First-principles data

free-standing (011) slab of polar orthorhombic (Pca21) ZrO2 with 8 cation layers, polar axis c, with 1 × (O replaced by N on the positive face and O replaced by F on the negative face) per 38 Å² cell | r2SCAN+rVV10 (remark: not checked against measurements) | mean cation–F bond length for 2-coordinate F on the negatively polarized surface 2.21 Å | average Bader charge of 2-fold cation-coordinated fluorine at the negatively polarized surface -0.79 e | mean cation–O bond length for 2-coordinate O on the negatively polarized surface 2.03 Å | average Bader charge of 2-fold cation-coordinated oxygen at the negatively polarized surface -1.27 e | mean cation–O bond length for 3-coordinate O on the negatively polarized surface 2.12 Å | average Bader charge of 3-fold cation-coordinated oxygen at the negatively polarized surface -1.32 e